Simulation summary

thermal ALD of ZrSi₂ from the precursor ZrF₄ and the co-reactant SiH₄ on Si-terminated ZrSi₂(021) (axes c < a < b), doses: 10 Pa for 2 s then 100 Pa for 10 s, with 5 s purges by a mean-field microkinetic model on rev-vdW-DF2 (worse than guessing on published processes) (remark: this model missed its lab check; some by-products' volatility is assumed; no growth of ZrSi2; that may be false, as this functional puts deposition too far uphill; growth may be false, as a reactant would probably just condense) -> net growth per cycle (GPC) of Si at 100 °C 0.00 atoms/nm², net growth per cycle (GPC) of Zr at 100 °C 0.00 atoms/nm², net growth per cycle (GPC) of Si at 200 °C 0.00 atoms/nm², net growth per cycle (GPC) of Zr at 200 °C 0.00 atoms/nm²
thermal ALD of Ti₅Si₃ on Si/Ti-terminated Ti₅Si₃(0001) from Ti(N(CH₃)₂)4, then SiH₃CH₃, doses: 10 Pa for 2 s then 100 Pa for 10 s, with 5 s purges by a mean-field microkinetic model on RPBE//rev-vdW-DF2 (worse than guessing on published processes) (remark: this model missed its lab check; the model has no sink for the precursor's carbon, so any that stays limits growth; saturation is unsure, as dense layers rebuild the surface; no growth of Ti5Si3, with solid SiC favoured; that may be false, as this functional puts deposition too far uphill) -> net growth per cycle (GPC) of Si at 300 °C 0.00 atoms/nm², net growth per cycle (GPC) of Ti at 300 °C 0.00 atoms/nm², net growth per cycle (GPC) of Si at 400 °C 0.00 atoms/nm², net growth per cycle (GPC) of Ti at 400 °C 0.00 atoms/nm²